## Ba₂UMnO₆ (Fm3̄m, No. 225), V_Mn⁰ center, 40-atom cell
PBEsol results
mean outward shift of the defect site's first shell of neighbours: 0.162 Å
largest shift of a host atom: 0.162 Å

## InGaWO6 (P-421m), neutral O vacancy (next to 2 In and 1 W), 36-atom cell
r²SCAN results
mean outward shift of the defect site's first shell of neighbours: -0.196 Å
largest shift of a host atom: 0.725 Å

## ordered MoS₁.₅Te₀.₅ (C2/m, No. 12), V_Mo⁰ center (next to 4 S and 2 Te), 24-atom cell
r²SCAN+rVV10 results
mean outward shift of the defect site's first shell of neighbours: -0.007 Å
largest shift of a host atom: 0.490 Å

## Gd3CoAlS7 (P63), neutral S vacancy (site 3 of 3), 24-atom cell
PBEsol results
mean outward shift of the defect site's first shell of neighbours: 0.044 Å
largest shift of a host atom: 0.187 Å